According to PBEsol+D3(BJ), AgBiOSe (space group P4/nmm, no. 129) has a calculated smallest direct gap of 0.422 eV. According to SCAN+rVV10, LiBC4N4 (lithium tetracyanoborate) (space group P-43m, no. 215) (remark: doubtful) has a hole mass (harmonic mean over directions) of 3.138 m_e. At the HSEsol level, TiAu4 (space group I4/m, no. 87) (biaxially strained by -1% in the (001) plane) (remark: doubtful: the average over energy may be far from the value at the Fermi level itself, and can even change the other way) shows a density of states within about 0.2 eV of the Fermi level of 0.376 states/eV per atom. According to HLE17, CrNi7 (space group P4/mmm) has a calculated band gap of 0.00 eV. According to PBEsol, FeCo2Ge4 (space group C2/m, no. 12) ((001) biaxial strain, ε_∥ = +2.4%, ε_⊥ = 0) has a mean distance to the nearest neighbour of 2.312 Å, a shortest distance from Ge to its first shell of neighbours of 2.268 Å and a longest distance from Ge to its first shell of neighbours of 2.470 Å. According to HSE06, La3Pt3InGaSn (space group Pm, no. 6) (biaxially strained by -4.5% in the (100) plane) has a volume of 22.1 Å³/atom. According to PBEsol, Li2TaBiO6 (space group R3, no. 146) has a formation energy of -2.03 eV/atom. According to GFN1-xTB (tight binding), Pt3ZrTeSe7 (space group P3m1, no. 156) (pressurized to 2 GPa) has a density of states within about 0.4 eV of the Fermi level of 0.690 states/eV per atom. According to r2SCAN, Al3BNP3 (space group Cm, no. 8) (biaxially strained by -1% in the (010) plane) has an onset of strong absorption (10 per μm) of 2.879 eV, a reflectance at 589 nm of 27.98 %, a refractive index at 589 nm of 3.240, an extinction coefficient at 589 nm of 0.129, a refractive index at 193 nm of 2.153 and an extinction coefficient at 193 nm of 2.675. At the HSE06 level, La6In2GaGe (space group F222) shows a volume of 30.3 Å³/atom. At the PBEsol level, CaMgTeSO8 (space group P3m1, no. 156) shows a formation energy of -1.82 eV/atom. According to r2SCAN+rVV10, Cu2SnC2 (space group Imm2, no. 44) has a density of states within about 0.2 eV of the Fermi level of 0.319 states/eV per atom.